MnBiPbO$_{4}$ in P$\bar{4}$2$_{1}$c; r²SCAN+U; Λ$_{50}$ (r2SCAN+U phonon BTE, 300 K) 20.3 nm; four-phonon scattering fraction for heat-carrying modes at 300 K from the Boltzmann transport equation with r2SCAN+U 22.2 %